Simulation summary

Formula; Space group; Functional; Wulff-shape surface energy Σγ_hkl A_hkl/ΣA_hkl [J/m^2]; Wulff area ratio A_{hkl}/A_total for the dominant form [%]; Flatness of the equilibrium crystal habit; Elongation of the equilibrium morphology; Equilibrium crystal shape (ECS) sphericity Ψ; Formation energy E_f of 5 nm NPs [eV atom⁻¹]
Sr₂ThIr₈PbGe₆Si₂; P4/mmm, tetragonal; DFT-r2SCAN; 0.69; 64; 3.91; 1; 0.69; -0.532